compound  case  method  remark  result
bare W(110)  reaction Ru(acac)3 → Ru(acac)2* + acac* (Ru(acac)3 = tris(acetylacetonato)ruthenium), 1.48 nm² cell, gas at 10 Pa  transition-state theory on r2SCAN+rVV10  this method missed its lab check on sticking probabilities; a higher saddle may lie on the way; a lower path may exist; a structure isn't fully relaxed  lg(k$_{rev}$/s⁻¹), T = 250 °C 3.3
bare Ru(0001)  reaction RuO4 → RuO3* + O* at a full inhibitor layer of butanethiol (bound by BuSH → C4H9S* + ½ H2; 5.7 per nm²), 1.57 nm² cell, gas at 10 Pa  transition-state theory on optB88-vdW//r2SCAN+rVV10  not checked against measurements; each molecule is taken to wait as the bound ion; from a constrained structure, not a true saddle; the inhibitors move aside, over an unknown barrier; the rate leaves out the wait in a deeper state, so may be far too fast; the top may be a constrained point on the way into the layer; with estimated vibrations  lg(k$_{rev}$/s⁻¹), T = 250 °C -16.7; lg of the reactive collision probability at the surface at 250 °C -6.3
clean TiN(100) surface  reaction C4H7O* + H2O → butanal + OH* at a full inhibitor layer of butanal (bound by butanal → C4H7O* + ½ H2; 5.6 per nm²), 1.78 nm² slab cell, gas phase at 10 Pa  transition-state theory on optB88-vdW//r2SCAN+rVV10  r2SCAN+rVV10 missed its lab check on layers' densities and losses; other bonds change too  lg(k$_{rev}$/s⁻¹), T = 250 °C 7.5; k$_B$ T² d ln k$_{des}$/dT for the gaseous product at 250 °C 1.13 eV; log10[k$_{des}$(product) (s⁻¹)] at 250 °C 9.2
bare (111) face of copper  reaction Hf(NMe2)4 → C8H23HfN4* + H* (by C-H scission; Hf(NMe2)4 = tetrakis(dimethylamido)hafnium) at a full inhibitor layer of butanoic acid (bound by nPrCOOH → C4H7O2* + ½ H2; 6.1 per nm²), less one molecule per cell,, 1.48 nm² slab cell, gas phase at 10 Pa  transition-state theory on r2SCAN+rVV10  not checked against measurements; a product has no bond to the surface, and might desorb; an unconfirmed saddle; the inhibitors move aside, over an unknown barrier; with estimated vibrations  lg(k$_{rev}$/s⁻¹), T = 250 °C 2.7